DFT results

Compound  Method  Remark  Thermochemical threshold at 0 K [eV]
gas-phase dissociative ionization e⁻ + SiH2(vinyl) → SiH(vinyl) + H⁺ + 2 e⁻  B2GP-PLYP-D3(BJ)//ωB97X-D3(BJ)  not checked against measurements  16.38